Formula & Space group & System & Functional & Remark & Result \\
\hline
monoclinic ZrO2 & P21/c & vacancy on O's site, threefold O site, neutral, 1e20 defects/cm³, averaged over directions & HSE06 (partly with r2SCAN force constants) + T-matrix and Boltzmann transport & the same calculation in r2SCAN missed its lab check; the change in the bonds probably reaches beyond the atoms calculated; the host's anharmonic force constants fit less well than usual; a lower structure may have been missed; this charge state may not be the stable one & reduction of the lattice thermal conductivity at 300 K 9.9 %; added thermal resistivity at 300 K 10 m K/kW \\
hydroxylated wurtzite ZnO(10$\bar{1}$0), with 3.0 terminal OH, 3.0 bridging OH and 3.0 H$_{2}$O per nm² of surface & - & C atom (in C9H24HfN3; bonded to 2 H, N and C; one of 3 alike) of the adsorbed product of the step O-H* + Hf(NEtMe)4 → O-Hf(NEtMe)3* + HNEtMe, at a coverage of 0.75/nm² & HSE06 ΔSCF on r2SCAN+rVV10 geometries & its lab check passed, but had no case like this; the product may have lower forms & core-level C 1s binding energy (from the vacuum level of the adsorbate-free surface, calibrated to one measured line) 290.16 eV \\
amorphous multicomponent oxide with In, Ga and Zn cations in a mole ratio of 5:1:6 & - & Zn atom (bonded to 5 O; 3.85 Å from the defect) at interstitial H (charge -1; as a hydroxyl; nearest metals Zn at 2.6 Å, In at 2.7 Å, Ga at 2.8 Å, In at 2.9 Å and In at 2.9 Å) & DFT-r2SCAN & such values missed their lab check; a learned potential made the glass; it may ionize in a larger cell; metals trap two of the electrons, and in HSE06 such forms are almost never as stable as charge +1 & quadrupole coupling C_Q of ⁶⁷Zn 22.1 MHz; field-gradient asymmetry η 0.41 \\
a regular C-C bond with added NH near the interface of SiO2 on the polar faces of 4H-SiC (model 4) & - & 1.1 Å into the 4H-SiC from interface 1, the Si face, (0001), of 4H-SiC against SiO2 & DFT-HSE06 & one site in one model; shallow levels aren't counted; a lower structure may be missing; the defect moves or rebonds away from this site; its depth differs with its charge & stable charge with the Fermi level at the VBM of 4H-SiC 1 e; stable charge with the Fermi level at the CBM of 4H-SiC 0.00 e \\
AlI adsorbed on Al/Rh-terminated RhAl(110) precovered with 6.9 Cl per nm² & - & 1.01 nm² cell & RPBE//rev-vdW-DF2 & the same calculation in rev-vdW-DF2 missed its lab check on clean surfaces; an adsorbed state may be short-lived & adsorption energy (negative if bound) -2.71 eV; change in adsorption energy from the clean surface (positive if weaker) -0.01 eV \\
tantalum nitride (TaN) & Fm$\bar{3}$m, no. 225 & cleavage fracture on (111) planes, interlayer spacing 1.27 Å at the cut, Ta termination on one face and N on the other & RPBE on rescaled r2SCAN geometries & not checked against measurements; in r2SCAN the structure is unstable, or nearly so, even before it's strained; the slab has begun to turn into another phase & rigid work of separation (both faces together, unrelaxed) 4.74 J/m² \\
bare (101) surface of anatase TiO$_{2}$ & - & C atom (bonded to 3 H and Si; one of 3 alike) of intact adsorbed SiHMe3, at a coverage of 0.86/nm² & r2SCAN ΔSCF on r2SCAN+rVV10 geometries & its lab check passed, but had no case like this & core-level C 1s binding energy (from the vacuum level of the adsorbate-free surface, calibrated to one measured line) 289.66 eV \\
the reaction Al(iPr-amd)(C2H5)2* → Al(iPr-amd)(C2H5)* + C2H5* on Al-terminated Ni2Al3(10-11) & - & iPr-amd: N,N'-diisopropylacetamidinate & rev-vdW-DF2 & this method missed its lab check & activation barrier from the adsorbed reactant 0.96 eV; energy of the transition state relative to the gas-phase reactant -0.81 eV \\